{"formula": "Au", "case": "(311)-oriented film, around 9 angstroms thick, outermost gold swapped out for aluminum", "xc": "GGA-PBEsol", "DOS near EF (about ±0.2 eV) [states/eV per atom]": 0.369}
{"formula": "Al2 Zn1", "sg": "P-3m1", "case": "(10-10) face, film thickness 7.3 Å", "xc": "PBE+D3", "DOS near EF (about ±0.2 eV) [states/eV per atom]": 0.427}
{"formula": "Al3 Nb1", "case": "(100)-oriented film, around 8 angstroms thick, outermost aluminum swapped out for tungsten", "xc": "LDA", "DOS near EF (about ±0.2 eV) [states/eV per atom]": 0.755}
{"formula": "C1 Ge1 Si2", "sg": "R3m", "case": "(11-20) face, film thickness 6.8 Å", "xc": "PBE+D3(BJ)", "DOS near EF (about ±0.2 eV) [states/eV per atom]": 0.193}